First-principles data

Within HSE06-D3(BJ)//r²SCAN+rVV10 with a ωB97M-V cluster correction, the etch step (*O)SiF3 + HF(g) → *OH + SiF4(g) (HF breaking the last Si-O back bond) on α-cristobalite SiO2(101) slab terminated by 4.9 single Si–OH groups per nm² of surface (1.63 nm² cell) (remark: r2SCAN+rVV10 missed its lab check on barriers) is found to have an activation barrier (from the adsorbed state) of 1.28 eV, a transition-state energy (relative to the separated reactants) of 0.71 eV and a reverse barrier (from the adsorbed products) of 1.02 eV.